crystal & symmetry & system & method & remark & E_surf [J m⁻²] \\
\hline
ScVSi2 & Pmn21 & (100) surface, 7.2 Å film & GGA-PBEsol & doubtful: it includes the strain energy of another functional's geometry & 1.93 \\
monoclinic HfO2(001) & - & 13.2 Å film & GGA-PBE & - & 1.38 \\
MoW5(010) & Cmmm & 13.5 Å film & EAM (force field) & - & 2.62 \\
LaLuO3(11-20) & P3m1 & 3.7 Å film & GGA-PBEsol & - & 1.01 \\